crystal, theory, remark, energy barrier for the surface reaction from the adsorbed initial state [eV]
the reaction cyclo[CH2CH2CHCHCH]* → CpH* + H* on Al-terminated D023-ZrAl3(110), r²SCAN+rVV10//rev-vdW-DF2, the same calculation in rev-vdW-DF2 missed its lab check, 1.21